According to r2SCAN+rVV10, polar orthorhombic (Pca21) Hf$_{0.5}$Zr$_{0.5}$O$_{2}$ with Gd on 12.5% of the cation sites and F on 6.25% of the anion sites (stress-free, one quasi-random Hf14Zr14Gd4O60F4 cell) (remark: not checked against measurements; 4f levels left out) has a calculated bandgap energy (counting any defect levels) of 4.55 eV.
According to HSE06 on r2SCAN+rVV10 geometries, wz-AlN:Sr,Ti with 4.17% Sr and 4.17% Ti as percentages of all cation sites (stress-free, one quasi-random Al44Sr2Ti2N48 cell, uniform polarization reversal through the layered hexagonal structure) has a calculated bandgap energy (at the transition state) of 2.74 eV.
At the HSE06 on r2SCAN+rVV10 geometries level, wurtzite GaN with Li on 4.17% of the cation sites and Ta on 4.17% of the cation sites (stress-free, one quasi-random Ga44Li2Ta2N48 cell, lowest unconstrained path found for polarization reversal in 48 formula units) shows a calculated bandgap energy (at the transition state) of 2.87 eV.
According to HSE06 on r2SCAN+rVV10 geometries, wz-Al$_{0.75}$Sc$_{0.25}$N:Zn,Si with 4.17% Zn and 4.17% Si as percentages of all cation sites (stress-free, one quasi-random Al32Sc12Si2Zn2N48 cell, lowest unconstrained path found for polarization reversal in 48 formula units) has a calculated bandgap energy (at the transition state) of 3.68 eV.